Calculated properties

BeZnS2 (P-4m2); PET-OMat-S (machine-learned potential); elastic constant C44 58.70 GPa; Poisson's ratio (Hill average) 0.260; longitudinal speed of sound in a polycrystal 6.486 km/s; transverse speed of sound in a polycrystal 3.693 km/s; elastic Debye temperature 473.5 K
Nb1 Se4 Y1 (I4$_1$/a); MACE-MPA-0+D3(BJ) (machine-learned potential); formation energy -0.99 eV per atom
Ta1 Ti2 W5 (C2/m), (001) biaxial strain, ε$_∥$ = +4.5%, ε$_⊥$ = 0; EAM (force field) (remark: without LO-TO splitting); highest zone-center phonon 257 cm⁻¹
Bi2 S1 Sb2 Se1 Te4 (Cm); r2SCAN+D3(BJ); formation energy -0.24 eV per atom